Simulation summary

CuInTeS (space group #24)
functional: HSE06+SOC
undoped Seebeck coefficient at 600 K: -346 uV/K
undoped Seebeck coefficient at 900 K: -243 uV/K

L12 TiPt3
functional: r²SCAN+SOC
remark: The undoped crystal's own electrons and holes change the coefficient by 10 μV/K or more up to 10²¹ per cm³ at 300 K, up to 10²¹ at 600 K and up to 10²¹ at 900 K, and the second set's often at heavier doping and lower temperature too. Those values, of which some even have their sign reversed, hang on the overlap, and on giving electrons and holes the same relaxation time. HSE06 gives these bands no gap
undoped Seebeck coefficient at 300 K: -13 uV/K
undoped Seebeck coefficient at 600 K: -22 uV/K
undoped Seebeck coefficient at 900 K: -20 uV/K

Mg5Pd10Si16 (space group #216)
functional: r²SCAN+SOC
remark: The undoped crystal's own electrons and holes change the coefficient by 10 μV/K or more up to 10²¹ per cm³ at 300 K, up to 10²¹ at 600 K and up to 10²¹ at 900 K, and the second set's often at heavier doping and lower temperature too. Those values, of which some even have their sign reversed, hang on the overlap, and on giving electrons and holes the same relaxation time. HSE06 gives these bands no gap
undoped Seebeck coefficient at 300 K: -73 uV/K
undoped Seebeck coefficient at 600 K: -51 uV/K
undoped Seebeck coefficient at 900 K: -44 uV/K

Sc2Pt3Si2 (space group Pbam)
functional: r²SCAN+SOC
remark: The undoped crystal's own electrons and holes change the coefficient by 10 μV/K or more up to 10²¹ per cm³ at 300 K, up to 10²¹ at 600 K and up to 10²¹ at 900 K, and the second set's often at heavier doping and lower temperature too. Those values hang on the overlap, and on giving electrons and holes the same relaxation time. HSE06 gives these bands no gap
intrinsic S_aa(300 K): -15 uV/K
intrinsic S_aa(600 K): -36 uV/K
intrinsic S_aa(900 K): -43 uV/K
Seebeck tensor component S_bb at 300 K without doping: 24 uV/K
Seebeck tensor component S_bb at 600 K without doping: 37 uV/K
Seebeck tensor component S_bb at 900 K without doping: 43 uV/K

Ag6SiO4(SO4) (space group #141)
functional: HSE06+SOC
intrinsic S_aa(600 K): -238 uV/K
intrinsic S_aa(900 K): -226 uV/K
Seebeck tensor component S_cc at 600 K without doping: -437 uV/K
Seebeck tensor component S_cc at 900 K without doping: -345 uV/K

Ba2TeSe2 (space group #139)
functional: r²SCAN+SOC
undoped Seebeck coefficient at 900 K: -241 uV/K

AgBiS2 (space group R-3m)
functional: r²SCAN+SOC
remark: The undoped crystal's own electrons and holes change the coefficient by 10 μV/K or more up to 10¹⁹ per cm³ at 600 K and up to 10²⁰ at 900 K, and the second set's often at heavier doping and lower temperature too. Those values hang on the gap, and on giving electrons and holes the same relaxation time. r2SCAN usually makes a gap too narrow. HSE06 gives these bands a gap of 0.67 eV
undoped Seebeck coefficient at 300 K: 51 uV/K
undoped Seebeck coefficient at 600 K: 116 uV/K
undoped Seebeck coefficient at 900 K: 138 uV/K

YMgIn (space group #189)
functional: HSE06+SOC
intrinsic S_aa(300 K): 2 uV/K
intrinsic S_aa(600 K): -1 uV/K
intrinsic S_aa(900 K): -6 uV/K
Seebeck tensor component S_cc at 300 K without doping: -16 uV/K
Seebeck tensor component S_cc at 600 K without doping: -32 uV/K
Seebeck tensor component S_cc at 900 K without doping: -36 uV/K

ordered Hg0.25Cd0.75Te (space group #115)
functional: HSE06+SOC
intrinsic S_aa(600 K): -495 uV/K
intrinsic S_aa(900 K): -323 uV/K
Seebeck tensor component S_cc at 600 K without doping: -504 uV/K
Seebeck tensor component S_cc at 900 K without doping: -347 uV/K

BiZrO4 (space group #2)
functional: r²SCAN+SOC
remark: The undoped crystal's own electrons and holes change the coefficient by 10 μV/K or more up to 10¹⁸ per cm³ at 900 K, and the second set's often at heavier doping and lower temperature too. Those values hang on the gap, and on giving electrons and holes the same relaxation time. r2SCAN usually makes a gap too narrow. HSE06 gives these bands a gap of 2.26 eV
undoped Seebeck coefficient along the best-conducting direction at 900 K: -721 uV/K
Seebeck coeff. (intrinsic, 2nd most conductive direction, 900 K): -689 uV/K
Seebeck coefficient α without doping (third most conductive axis, T = 900 K): -632 uV/K

Ba3Zn2As4 (space group #12)
functional: HSE06+SOC
undoped Seebeck coefficient at 300 K: -3 uV/K
undoped Seebeck coefficient at 600 K: -7 uV/K
undoped Seebeck coefficient at 900 K: -12 uV/K

PrPdP (space group #194)
functional: hybrid DFT (HSE06)
undoped Seebeck coefficient at 300 K: -8 uV/K
undoped Seebeck coefficient at 600 K: -15 uV/K
undoped Seebeck coefficient at 900 K: -19 uV/K

NaTa3N5 (space group #63)
functional: r²SCAN+SOC
remark: The undoped crystal's own electrons and holes change the coefficient by 10 μV/K or more up to 10²¹ per cm³ at 300 K, up to 10²¹ at 600 K and up to 10²¹ at 900 K, and the second set's often at heavier doping and lower temperature too. Those values hang on the overlap, and on giving electrons and holes the same relaxation time. r2SCAN can close a real gap. HSE06 gives these bands no gap
Seebeck tensor component S_cc at 300 K without doping: 3 uV/K
Seebeck tensor component S_cc at 600 K without doping: 0 uV/K
Seebeck tensor component S_cc at 900 K without doping: -6 uV/K

LaZnPO (space group #129)
functional: HSE06+SOC
undoped Seebeck coefficient at 900 K: -296 uV/K

WTe2 (space group #187)
functional: HSE06+SOC
undoped Seebeck coefficient at 600 K: -80 uV/K
undoped Seebeck coefficient at 900 K: -90 uV/K

Cu2GeS3 (space group #44)
functional: HSE06+SOC
intrinsic S_aa(600 K): -158 uV/K
intrinsic S_aa(900 K): -157 uV/K
Seebeck tensor component S_bb at 600 K without doping: -667 uV/K
Seebeck tensor component S_bb at 900 K without doping: -441 uV/K
Seebeck tensor component S_cc at 600 K without doping: -76 uV/K
Seebeck tensor component S_cc at 900 K without doping: -3 uV/K

Ba2SrAl2As4 (space group C2/m)
functional: r²SCAN+SOC
remark: The undoped crystal's own electrons and holes change the coefficient by 10 μV/K or more up to 10¹⁸ per cm³ at 600 K and up to 10¹⁹ at 900 K, and the second set's often at heavier doping and lower temperature too. Those values, of which some even have their sign reversed, hang on the gap, and on giving electrons and holes the same relaxation time. r2SCAN usually makes a gap too narrow. HSE06 gives these bands a gap of 0.76 eV
undoped Seebeck coefficient at 300 K: -311 uV/K
undoped Seebeck coefficient at 600 K: -179 uV/K
undoped Seebeck coefficient at 900 K: -146 uV/K

La3BiTe3 (space group #148)
functional: HSE06+SOC
undoped Seebeck coefficient at 300 K: -118 uV/K
undoped Seebeck coefficient at 600 K: -80 uV/K
undoped Seebeck coefficient at 900 K: -83 uV/K

Sr5P4 (space group #64)
functional: r²SCAN+SOC
remark: The undoped crystal's own electrons and holes change the coefficient by 10 μV/K or more up to 10¹⁸ per cm³ at 900 K, and the second set's often at heavier doping and lower temperature too. Those values hang on the gap, and on giving electrons and holes the same relaxation time. r2SCAN usually makes a gap too narrow. HSE06 gives these bands a gap of 1.49 eV
undoped Seebeck coefficient at 600 K: 67 uV/K
undoped Seebeck coefficient at 900 K: 1 uV/K

CaCuScTe2Se (space group Cmcm)
functional: r²SCAN+SOC
remark: The undoped crystal's own electrons and holes change the coefficient by 10 μV/K or more up to 10¹⁸ per cm³ at 600 K and up to 10¹⁹ at 900 K, and the second set's often at heavier doping and lower temperature too. Those values hang on the gap, and on giving electrons and holes the same relaxation time. r2SCAN usually makes a gap too narrow. HSE06 gives these bands a gap of 0.84 eV
Seebeck tensor component S_cc at 300 K without doping: 222 uV/K
Seebeck tensor component S_cc at 600 K without doping: 105 uV/K
Seebeck tensor component S_cc at 900 K without doping: 90 uV/K

BiS2 (space group #12)
functional: HSE06+SOC
undoped Seebeck coefficient along the best-conducting direction at 900 K: -311 uV/K
Seebeck coeff. (intrinsic, 2nd most conductive direction, 900 K): -48 uV/K
Seebeck coefficient α without doping (third most conductive axis, T = 900 K): -505 uV/K

TaRuP (space group #62)
functional: r²SCAN+SOC
remark: The undoped crystal's own electrons and holes change the coefficient by 10 μV/K or more up to 10²¹ per cm³ at 300 K, up to 10²¹ at 600 K and up to 10²¹ at 900 K, and the second set's often at heavier doping and lower temperature too. Those values, of which some even have their sign reversed, hang on the overlap, and on giving electrons and holes the same relaxation time. r2SCAN can close a real gap. HSE06 gives these bands no gap
undoped Seebeck coefficient at 300 K: -1 uV/K
undoped Seebeck coefficient at 600 K: -3 uV/K
undoped Seebeck coefficient at 900 K: -5 uV/K

Ca2PtSnO6 (space group #14)
functional: r²SCAN+SOC
undoped Seebeck coefficient along the best-conducting direction at 900 K: -495 uV/K
Seebeck coeff. (intrinsic, 2nd most conductive direction, 900 K): -456 uV/K
Seebeck coefficient α without doping (third most conductive axis, T = 900 K): -378 uV/K

BaMg2P2 (space group P-3m1)
functional: HSE06+SOC
intrinsic S_aa(900 K): -443 uV/K
Seebeck tensor component S_cc at 900 K without doping: 443 uV/K